First-principles data

We ran r2SCAN on AcIPt (P-3m1) and found that its mass per unit volume is 8.37 g/cm^3, its signed distance to the hull of all other phases (positive above) is -13 meV atom⁻¹ and its cohesive energy Ec is 4.98 eV atom⁻¹.
We ran r2SCAN on Ba₄O₆Zr (R-3c) and found that its magnetization M is 0.00 μ_B/atom.
When C₄O₃Zr₈ (C2/m) is calculated with r2SCAN, the shear modulus is 125 GPa and the Young modulus is 310 GPa.
When a (0001)-oriented Bi₂Pb₂Se₅ surface (P-3m1) is calculated with r2SCAN+rVV10, the specific surface energy is 0.15 J/m2.
We ran r2SCAN+U on orthorhombic CaMoO₃ and found that its max. atomic moment is 1.02 μ_B, its magnetic polarization J is 0.00 T and its E(lowest non-FM order) − E(FM) is -62 meV per magnetic atom.
We ran r2SCAN+rVV10 on hexagonal GeSb4Te7 (P-3m1) (no spin) and found that its bulk modulus is 34 GPa.
When Lu2Rh3Ge (R-3m) is calculated with r2SCAN, the shear modulus is 63 GPa and the Young modulus is 167 GPa.
We ran LDA on a (0001)-oriented Ni₂Te surface (P-3m1) (non-spin-polarized) and found that its work function is 4.28 eV.
We ran HSE06 on Cu₂SnTe₄Tl₂ (Ibam) and found that its computed electronic band gap is 0.00 eV.
We ran r2SCAN on Ga₃MnNi₄ (P4/mmm) and found that its shear modulus is 48 GPa and its Young modulus is 131 GPa.
We ran r2SCAN+U on O₆ScV₂ (P2₁/m) and found that its formation energy per atom is -2.82 eV atom⁻¹.
When ordered ScSe₀.₂S₀.₈ (R-3m) is calculated with PBEsol, the magnetization M is 0.00 μ_B/atom.
We ran a learned potential, on slabs that it relaxed and DFT didn't on Ga2Si2O7 (P21/c) and found that its Wulff-averaged surface energy from slabs optimized by a machine learning interatomic potential without DFT relaxation is 1.16 J/m2, its Wulff area fraction of the main facet family from slabs relaxed with a machine-learning potential but not with DFT is 41 %, its flatness of the Wulff construction from slabs optimized with a machine-learned interatomic potential and not with DFT is 1.36, its elongation of the Wulff construction from slabs optimized with a machine learning interatomic potential but not with DFT is 1.05 and its Wulff particle sphericity Ψ (surface slabs relaxed by a machine-learning force field, not DFT) is 0.858.
When BaCaTi2O6 (Amm2) is calculated with r2SCAN, the magnetization M is 0.00 μ_B/atom.
We ran DD-r2SCANH with spin-orbit coupling on Cu₂PbS₄Si (P3₂21) and found that its computed electronic band gap is 1.46 eV. As measured, Cu2PbS4Si (α, trigonal) has a band gap of 1.69 eV.
We ran r2SCAN on a (001)-oriented Al₂BGdOs₂ surface (P4/mmm) (remark: on (001), next to Al and Gd) and found that its E_ads(dissociated CH₄, adjacent fragments, r2SCAN) is -1.31 eV.
We ran r2SCAN+rVV10 on the (110) surface of Sc3Ir5Si2 (P4/mbm) and found that its work function is 3.57 eV.
We ran r2SCANh on Al₈As₈Ga₇P₈Sc (P1) and found that its computed electronic band gap is 2.25 eV.
We ran r2SCAN on a (112)-oriented Al₂Co₅Mn surface (P4/mmm) and found that its work function is 4.73 eV.
When a (001)-oriented Mg₇Tm surface (Cmcm) is calculated with RPBE, the non-dissociative H₂ adsorption energy with the RPBE functional is -0.07 eV.
We ran HSE06 on GaGd₃O₆ (Cmc2₁) (carriers: electrons) (remark: without spin-orbit coupling) and found that its minimum direct CB1–CB2 splitting near the CBM (HSE06, up to 5 eV) is 0.96 eV.
We ran DD-r2SCANH with spin-orbit coupling on InRbTe₂ (I4/mcm) and found that its computed electronic band gap is 1.96 eV.
When a (010)-oriented AgSeY₂ surface (Cmcm) is calculated with r2SCAN, the work function is 3.00 eV.
We ran r2SCAN on a (010)-oriented Nb₄O₅ surface (Cmmm) and found that its r2SCAN E_ads(CH₄, molecular) is -0.20 eV.
When O₅Y₂Zr (Cmc2₁) is calculated with r2SCAN, the formation energy per atom is -3.81 eV atom⁻¹.
We ran r2SCAN on S₃ScY₂ (P-3m1) and found that its formation energy per atom is -2.20 eV atom⁻¹.
When HfMnPt₆ (P4/mmm) is calculated with r2SCAN, the shear modulus is 97 GPa and the Young modulus is 256 GPa.
We ran PBEsol on C₃Hf₄ (R-3m) and found that its volume per atom is 13.9 Å^3/atom.
When Cu₂Hf (I4/mmm) is calculated with r2SCAN, the mass per unit volume is 11.39 g/cm^3, the signed distance to the hull of all other phases (positive above) is 60 meV atom⁻¹, the cohesive energy Ec is 4.84 eV atom⁻¹ and the DOS at the Fermi level is 0.43 per eV per atom.
We ran r2SCAN on a (101)-oriented Ge₄Ni₁₅Zn surface (P4/mmm) and found that its specific surface energy is 2.33 J/m2.
We ran r2SCAN+rVV10 on Cs₂Sb₂Se₉Y₂ (C2/m) and found that its shear modulus is 13 GPa and its Young modulus is 34 GPa.
When β-O₂Te (Pbca) is calculated with HSE06+D3, the formation energy per atom is -0.99 eV atom⁻¹. As measured, it has a formation enthalpy of -77.1 kcal/mol (tellurite).